We ran rMS-RPBEl on FeN (I4/mmm) and found that its D(E) averaged from about 0.4 eV below to about 0.4 eV above E_F is 0.888 states/eV per atom and its highest spin magnetic moment among all atomic sites is 2.193 μB.

When tetragonal Pt2NiZn (I4/mmm) (ferromagnetic (110) sheets with alternating magnetization) is calculated with HSE06, the D(E) averaged from about 0.4 eV below to about 0.4 eV above E_F is 0.240 states/eV per atom and the highest spin magnetic moment among all atomic sites is 1.327 μB.